Simulation summary

r2SCAN+rVV10 gives a 2-atom Re cluster on bare TaC(100) (unreacted with the surface) (remark: this method missed its lab check) an energy of the heaped or upright form relative to the flat-lying form of 3.27 eV.
rev-vdW-DF2 with HSE06 band edges predicts that interstitial As in Zn2SnO4 in P4122 (with the pure elements as reservoirs) (remark: a lower state may be missing; an unsure finite-size correction; not checked against measurements) has a defect formation enthalpy with the Fermi energy at midgap of 1.37 eV and an equilibrium charge state for a mid-gap Fermi level of 3 e.
ωB97X-D3(BJ) predicts that the gas-phase reaction of Sb(N(CH3)2)3 with N2H4 to form Sb(N(CH3)2)2(NH2NH) and HN(CH3)2 has a ΔS_rxn at 298 K and 1 bar of 17.0 J/(mol K) and a zero-point energy correction to the reaction enthalpy of -0.5 kJ/mol.
r2SCAN predicts that a Zn atom (bonded to 4 O; 3.61 Å from the defect) at an O vacancy (charge +2; the missing O was bonded to 1 Ga and 3 Zn; nearest metals Zn at 2.3 Å, Zn at 2.4 Å, Zn at 2.7 Å, Ga at 3.0 Å and Ga at 3.5 Å) in amorphous Ga-Zn oxide (Ga:Zn = 1:2) (remark: not checked against measurements; a learned potential made the glass; without the cell's charged background, about 0.2 eV higher per unit of positive charge; with the core hole its sign may differ) has a Zn 1s binding energy shift in the initial-state approximation, relative to the Zn mean in the pristine film of 0.31 eV and an initial-state Zn 1s core-level binding energy shift relative to the same atom in the defect-free structure of 0.01 eV.
ωB97M-V//ωB97X-D3(BJ) predicts that the gas-phase ligand exchange ScBr3 + SiF4 → ScBr2F + SiBrF3 (remark: not checked against measurements) has a heat of reaction ΔH at 298 K of 41.2 kJ/mol, a reaction free energy ΔG at 100 °C and 1 bar of 31.1 kJ/mol, a reaction free energy ΔG at 200 °C and 1 bar of 28.0 kJ/mol, a reaction free energy ΔG at 300 °C and 1 bar of 24.7 kJ/mol and a reaction free energy ΔG at 400 °C and 1 bar of 21.4 kJ/mol.
rev-vdW-DF2 gives surface-bound AlClI on aluminum-terminated NiAl(100) (remark: some starts fell apart, so it may be short-lived) a shortest Al_ads–Al_surf distance of 2.58 Å, a minimum adsorbate–surface I–Al distance of 2.71 Å, a length of the Al–Cl bond in the adsorbed state of 2.13 Å and a length of the Al–I bond in the adsorbed state of 2.84 Å.
r2SCAN+rVV10 gives ZrO2 in the tetragonal P42/nmc structure with Ca replacing 6.25% of the cations, charge-balanced by vacancies on 3.12% of the O sites (on a (111) polar-phase template at 0% epitaxial strain, in its own energetically favored orientation, one Zr30Ca2O62 quasirandom configuration) a volume per cation of 33.81 Å^3 and an in-plane film stress, averaged over the two in-plane directions (tensile > 0) of 0.9 GPa.
PBEsol on HSE06 geometries predicts that interstitial H (charge +1; 0.1 Å into the amorphous GeO2 from the interface; nearest its centre are H at 0.0 Å, O at 1.0 Å and O at 1.8 Å) in a stack of GeO2 on Ge(001) (remark: atoms' shifts narrowly missed their lab check; one small model of the interface) has an initial-state Ge 2p core-electron binding energy shift (ΔCEBE) induced by the defect on one atom lying 3.8 Å from its centre, the 2nd of 3 classes at that radius from highest to lowest value of 0.25 eV, a defect-induced initial-state Ge 2p binding-energy shift for one atom 3.8 Å from the defect center (highest value among 3 site types at that distance) of 0.32 eV and an initial-state shift in the 1s binding energy of one oxygen atom caused by the defect centered 3.8 Å away of 0.35 eV.
r2SCAN predicts that the (B_Ga + N_i) complex in hexagonal gallium nitride (charge 0, Cs symmetry, atom: the defect's N, with 1 N, 1 B and 1 Ga as neighbours) has an Einstein frequency along the stiffest axis (all other atoms fixed) of 1051 cm⁻¹, an Einstein wavenumber along the intermediate principal axis (all other atoms fixed) of 671 cm⁻¹ and a single-atom vibrational frequency in the softest direction with all other atoms frozen of 270 cm⁻¹.
HSE06 gives P on Si's site next to Ti on Si's site in beta-Si3N4 in P63/m (in its lowest form at each charge) (remark: the supercell may bias an open shell's anisotropy; not checked against measurements) a formation energy change ΔE_form at the VBM for defect charge -2 and a -1.5% hydrostatic change in cell volume of 266 meV, a formation energy change ΔE_form at the VBM for defect charge -2 and a +1.5% hydrostatic change in cell volume of -281 meV, a change in defect formation energy at -2% biaxial strain in the (001) plane for charge state -2, with the Fermi level at the VBM of 592 meV, a change in defect formation energy at +2% biaxial strain in the (001) plane for charge state -2, with the Fermi level at the VBM of -791 meV, an E_form(ε = -1%) − E_form(ε = 0), uniaxial σ ∥ [100], q = -2, E_F = E_V, lowest-energy orientation of 46 meV and an E_form(ε = +1%) − E_form(ε = 0), uniaxial σ ∥ [100], q = -2, E_F = E_V, lowest-energy orientation of -206 meV.
optB86b-vdW predicts that an antiparallel CaI2 homobilayer with the stacking sequence AbC AcB (stacking listed bottom to top, anions in uppercase) (remark: not checked against measurements; sensitive to the choice of valence shells) has an interlayer spacing d (between the facing atomic planes) of 3.429 Å.
rev-vdW-DF2 predicts that the reaction Ni(tmeda)Cl2* → Ni(tmeda)Cl* + Cl* on Ni/Si-terminated NiSi(111) precovered with 3.9 I per nm² (1.54 nm² cell, tmeda: tetramethylethylenediamine) has a length of the breaking Ni-Cl bond in the transition state of 2.71 Å, an absolute value of the transition-state imaginary frequency, frozen slab of 23 cm⁻¹, a transition-state net Bader charge of the adsorbate of -0.36 e and a zero-point energy contribution to the forward activation barrier of 0.00 eV.